## Ti2IrSi2(1 0 0) (P4/mbm), 9.1 Å film
N12 results
density of states within about 0.2 eV of the Fermi level: 0.571 states/eV per atom

## Hf2VCN2 (P3m1), (11-20) surface, 7.9 Å film
DFT (PBEsol) results
density of states within about 0.2 eV of the Fermi level: 0.403 states/eV per atom

## TaMo2CN2 (P-6m2)
DFT (r2SCAN) results
density of states within about 0.2 eV of the Fermi level: 0.316 states/eV per atom

## AuNi3Sn3 (Cm), (010) surface, 10.0 Å film
DFT (r2SCAN) results
density of states within about 0.2 eV of the Fermi level: 0.603 states/eV per atom

## CaGaAl2(0 0 1) (Pnma), 16.9 Å film
r2SCAN+rVV10 results
remark: doubtful
density of states within about 0.2 eV of the Fermi level: 0.325 states/eV per atom

## Sc2IrPt (P4/mmm), (110) surface, 4.5 Å film
N12 results
remark: doubtful
density of states within about 0.2 eV of the Fermi level: 0.665 states/eV per atom

## Zr3CAs (Cmcm), (110) surface, 10.0 Å film
HISS results
density of states within about 0.2 eV of the Fermi level: 0.472 states/eV per atom

## HfMn2(10-10) (P6_3/mmc), 12.6 Å film
DFT (r2SCAN) results
remark: doubtful: the cell isn't fully relaxed
density of states within about 0.2 eV of the Fermi level: 0.900 states/eV per atom
spin polarisation near the Fermi level: 0.30 %
largest spin moment on one atom: 3.863 μB

## Cu2VS4 (P-42m)
HSE06+D3(BJ) results
density of states within about 0.2 eV of the Fermi level: 0.633 states/eV per atom

## BaRuIrAs2(1 0 0) (I-4m2), 4.1 Å film
HISS results
density of states within about 0.2 eV of the Fermi level: 0.330 states/eV per atom

## MoNi2 (Cmcm)
MS1 results
density of states within about 0.2 eV of the Fermi level: 0.522 states/eV per atom

## Sc3NiC4(1 0 0) (Immm), 6.8 Å film
hybrid DFT (HSE06) results
density of states within about 0.2 eV of the Fermi level: 0.281 states/eV per atom

## YAuAgIn (F-43m), (110) surface, 4.9 Å film
DFT (PBEsol) results
density of states within about 0.2 eV of the Fermi level: 0.571 states/eV per atom

## RhCo3(0001) (P6_3/mmc), 6.1 Å film
DFT (PBEsol) results
density of states within about 0.2 eV of the Fermi level: 1.343 states/eV per atom
largest spin moment on one atom: 1.795 μB

## Nb3N(1 0 0) (Pnma), 8.2 Å film
DFT (PBEsol) results
density of states within about 0.2 eV of the Fermi level: 0.643 states/eV per atom

## Ba4AgIn (P4/mmm)
hybrid DFT (HSE06) results
density of states within about 0.2 eV of the Fermi level: 1.026 states/eV per atom

## RhAg2F8(1 0 0) (C2/m), 4.8 Å film
DFT (PBEsol) results
density of states within about 0.2 eV of the Fermi level: 0.756 states/eV per atom
spin polarisation near the Fermi level: -55.47 %
largest spin moment on one atom: 0.951 μB

## TaMoN(1 1 0) (P4/nmm), 4.3 Å film
HSE12s results
density of states within about 0.2 eV of the Fermi level: 0.371 states/eV per atom

## BaMg2AuAg(1 0 0) (I4mm), 4.5 Å film
DFT (r2SCAN) results
remark: doubtful
density of states within about 0.2 eV of the Fermi level: 0.483 states/eV per atom

## Au3Ag2(1 1 0) (I4/mmm), 8.1 Å film
rMS-RPBEl results
remark: doubtful
density of states within about 0.2 eV of the Fermi level: 0.273 states/eV per atom

## V4ZnGeC2(11-20) (P-6m2), 5.9 Å film
hybrid DFT (HSE06) results
density of states within about 0.2 eV of the Fermi level: 0.492 states/eV per atom

## Sc5BiSe4(0 0 1) (Immm), 9.7 Å film
r2SCAN+SOC results
density of states within about 0.2 eV of the Fermi level: 0.666 states/eV per atom

## Rh5Pt(1 1 0) (P4/mmm), 7.6 Å film
DFT (r2SCAN) results
density of states within about 0.2 eV of the Fermi level: 1.804 states/eV per atom

## Ir5Rh4 (Immm), (001) surface, 11.4 Å film
DFT-LDA results
density of states within about 0.2 eV of the Fermi level: 1.203 states/eV per atom